First-principles data

According to HSE06 (relaxed in HSE06), interstitial molecular O2 in low-density amorphous InGaZnO4 (ρ = 5.53 g/cm³) (at a site beside a void where it rests at charge 0 as a triplet O2 molecule, with O bonded to no metal, and O bonded to no metal) (remark: a learned potential made the glass; not checked against measurements, and a related check on crystals missed; one site in one model; includes a lasting rearrangement of the glass) has a (0/2-) charge transition level below the CBM of 0.76 eV, a (0/1-) charge transition level below the CBM of 1.12 eV and a (1-/2-) charge transition level below the CBM of 0.39 eV.